Computed values

optB88-vdW//rev-vdW-DF2 run on AlH2(hfac) adsorbed on Al-terminated θ-CuAl2(001), hfac: hexafluoroacetylacetonate (remark: the same calculation in rev-vdW-DF2 missed its lab check) finished: adsorption energy (negative if bound) = -2.96 eV, formation energy (against Al(s), H2O(g), CH4(g), HF(g) and H2(g)) = 5.36 eV
r2SCAN+rVV10 run on phenol adsorbed on bare Co(0001), not dissociated, surface concentration 1.19E14 cm-2 (remark: this method missed its lab check) finished: adsorption energy (negative if bound) = -1.79 eV
HSE06-D3//r2SCAN+rVV10 run on N2 adsorbed on Si0.5Ge0.5(100)-(2×1), with one H on each dimer atom, coverage 0.82 per nm², intact (remark: not checked against measurements; one random arrangement of the alloy) finished: adsorption energy (negative if bound) = -0.15 eV
RPBE-D3//r2SCAN+rVV10 run on 1-methoxy-2-methyl-2-propanol adsorbed on hydroxylated α-Al2O3(0001), with 15.3 bridging OH per nm², not dissociated, surface concentration 0.73E14 cm-2 (remark: not checked against measurements) finished: adsorption energy (negative if bound) = -0.99 eV
RPBE//rev-vdW-DF2 run on MoH2Cp2 adsorbed on Mo(110) precovered with 6.8 O per nm², simulation cell of 1.75 nm² in the surface plane (remark: the same calculation in rev-vdW-DF2 missed its lab check on clean surfaces) finished: adsorption energy (negative if bound) = -0.73 eV
HSE06-D3//r2SCAN+rVV10 run on HfCl4 adsorbed on bare MgO(100), coverage 0.71 per nm², intact (remark: not checked against measurements; a bond of the surface opens) finished: adsorption energy (negative if bound) = -2.95 eV
r2SCAN+rVV10//rev-vdW-DF2 run on cyclo[CH(SiCl3)CHCHCHCH](ads) on RhSi(011) (Si-terminated, MnP prototype, b < a < c) (remark: the same calculation in rev-vdW-DF2 missed its lab check) finished: adsorption energy (negative if bound) = -1.96 eV, formation energy (against HCl(g), SiH4(g), CH4(g) and H2(g)) = 2.12 eV
ωB97M-V//r2SCAN+rVV10 run on HfCp(NMe2)3 adsorbed on Si(100)-(2×1), with one OH and one H on each dimer, and every OH on the same side of the row, not dissociated, surface concentration 0.85E14 cm-2 (remark: not checked against measurements) finished: adsorption energy (negative if bound) = -1.06 eV
optB88-vdW//rev-vdW-DF2 run on NO on the (10-11) surface of ruthenium (remark: the same calculation in rev-vdW-DF2 missed its lab check) finished: adsorption energy (negative if bound) = -2.99 eV, formation energy (against NH3(g), H2O(g) and H2(g)) = 1.11 eV
rev-vdW-DF2//r2SCAN+rVV10 run on tricarbonyl(1,3-cyclohexadiene)ruthenium adsorbed on amorphous SiO2 with 4.1 F per nm², not dissociated, surface concentration 0.69E14 cm-2 (remark: not checked against measurements; one small patch, and a learned potential made the glass; the surface is metastable, as it has a lower form) finished: adsorption energy (negative if bound) = -0.65 eV
vdW-DF2 run on H2S adsorbed on W(110)-(2×1)-O with 0.5 ML O in threefold hollows, not dissociated, surface concentration 0.88E14 cm-2 (remark: not checked against measurements; at best metastable, as a reacted form is lower in r2SCAN+rVV10) finished: adsorption energy (negative if bound) = -0.41 eV
RPBE-D3//r2SCAN+rVV10 run on SiCl4/SrO-terminated tetragonal SrTiO3(001) (clean), not dissociated, surface concentration 0.83E14 cm-2 (remark: not checked against measurements; the real surface's reconstruction is left out; a bond of the surface opens) finished: adsorption energy (negative if bound) = -3.10 eV
r2SCAN+rVV10//rev-vdW-DF2 run on SiCl3CH3 on the (111) surface of nickel (remark: the same calculation in rev-vdW-DF2 missed its lab check) finished: adsorption energy (negative if bound) = -0.62 eV, formation energy (against CH4(g), SiH4(g), HCl(g) and H2(g)) = -3.11 eV
RPBE-D3//r2SCAN+rVV10 run on Ta(NMe2)5 adsorbed on bare anatase TiO2(101), not dissociated, surface concentration 0.52E14 cm-2 (remark: not checked against measurements) finished: adsorption energy (negative if bound) = -1.26 eV
rev-vdW-DF2 run on SiCl2 adsorbed on the N-precovered (7.3 nm⁻²), Si-terminated (112) surface of tetragonal MoSi2, simulation cell of 1.24 nm² in the surface plane (remark: this method missed its lab check on clean surfaces; the surface itself rearranges; the layer has a lower arrangement that the search missed; may include a further rebuilding of the surface) finished: adsorption energy (negative if bound) = -1.82 eV, change in adsorption energy from the clean surface (positive if weaker) = 0.32 eV
r2SCAN+rVV10//rev-vdW-DF2 run on SiH2Br2 on the silicon-terminated (021) surface of C49-phase TiSi2 (lattice parameters a < c < b) (remark: the same calculation in rev-vdW-DF2 missed its lab check; some starts fell apart, so it may be short-lived) finished: adsorption energy (negative if bound) = -0.38 eV, formation energy (against HBr(g), SiH4(g) and H2(g)) = -1.98 eV